Crystal  Space group  System  Theory  Result
HfFeNiSi2  I-4m2  (100) surface, 7.4 Å film  PBEsol  surface energy 2.7 J/m²
(001) FeZn2 surface  I4_1/amd  16.3 Å thick  HSE06  theoretical band gap Eg 0.0 eV
Sr4MoAlO8  Cmmm  neutral O-site vacancy (V_O) (next to 1 Mo), 28-atom host supercell  PBEsol  electronic DOS in a window of about ±0.4 eV centered on the Fermi energy 0.289 states/eV per atom; spin polarization P close to the Fermi level 74.22 %; net spin magnetisation per cell 4 Bohr magnetons
(110) DyHg surface  Pm-3m  5.2 Å thick  PBEsol  total magnetic moment per atom 2.3 Bohr magnetons per atom